Calculated properties

A thin (110)-oriented layer of ScZrPtPd (about 9 Å thick) was studied in N12, where its E_vac − EF equals 3.30 eV.
Within HSE06, the (10-10) surface of Fe7Co2 [P-3m1] (3.4 Å film) (remark: doubtful: it includes the strain energy of another functional's geometry) is found to have a surface energy σ of 2.41 J/m^2.
The neutral V_In defect (site 2 of 2) in CaIn₆Ga [P4/mmm, no. 123] (32-atom cell, from the pure elements) was studied in HSE06 (remark: doubtful: it includes the strain energy of another functional's geometry), where its formation enthalpy equals 0.65 eV.
Within SOGGA11, the Sn_Ga defect in Rh₇Ga [Fm-3m, no. 225] (1 in 4) is found to have a substitution energy of 0.11 eV.
a MoCo₃Al₂(1 1 0) slab [P4/mmm, no. 123] (7.7 Å film) was studied in HSE06, where its electronic density of states near the Fermi level (within about 0.2 eV) equals 0.379 states/eV per atom.
Within r2SCAN, the Sn_Al defect in LiCd₂AlSe₄ [I-4, no. 82] (1 in 5) is found to have a calculated largest spacing between adjacent energy levels near the Fermi level of 1.340 eV and a calculated HOMO-LUMO gap of 0.000 eV.
Hf₂AsP [R3m, no. 160] was studied in LDA, where its electronic density of states near the Fermi level (within about 0.2 eV) equals 0.152 states/eV per atom and its average electron speed at the Fermi level equals 3.739 10⁵ m/s.
Within HSE06, the neutral V_F defect (site 1 of 3) in RbBeF₃ [P2₁2₁2₁, no. 19] (40-atom cell) is found to have a mean outward relaxation of the nearest neighbours around the defect of -0.083 Å and a maximum change in position of a host atom of 0.341 Å.
a LaGa₃Al(1 0 0) slab [I4mm, no. 107] (4.5 Å film) was studied in LDA (remark: doubtful: it includes the strain energy of another functional's geometry), where its surface energy σ equals 0.98 J/m^2.
V6TeSe3 [Amm2] was studied in rev-vdW-DF2 (remark: doubtful: it relaxed to a cell whose proportions differ from the given one's by over 8%), where its volume per atom equals 17.2 Å³ per atom.
Within HSE06, a Cu₅P₂(0 1 0) slab [Ibam, no. 72] (11.1 Å film) is found to have an electronic density of states near the Fermi level (within about 0.2 eV) of 0.256 states/eV per atom.
Hf₃Ir₃Co₃Al₂In [Imm2, no. 44] was studied in HSE06, where its magnetic moment per atom equals 0.25 μB per atom.